With DFT (PBEsol), we obtain for the (100) face of tetragonal lanthanum rhodium germanide LaRhGe₃ in I4mm a vacuum work function of 4.01 eV.
Calculations on the (001) face of tetragonal intermetallic TiNbCu₂ in P4/nmm with DFT (r2SCAN) yield a surface energy of 1.62 J m⁻².